Calculated properties

Formula & Space group & Functional & Result \\
\hline
triclinic NaIO₃·H₂O & P1 & r2SCAN+rVV10 & theoretical density 3.74 g/cm^3; energy relative to competing phases 38 meV/atom; atomization energy per atom 3.33 eV per atom \\
rhombohedral RhNaTe₂ & R3̄m & HSE06 & computed lowest direct bandgap 1.34 eV \\
tetragonal FeTlO₂ & I4̄2d & r2SCANh & r2SCANh band gap 3.10 eV; difference between the direct and fundamental band gaps (r2SCANh) 0.08 eV \\
NaCu2Ge & R-3m & PBE & magnetic moment per atom 0.0 μB per atom \\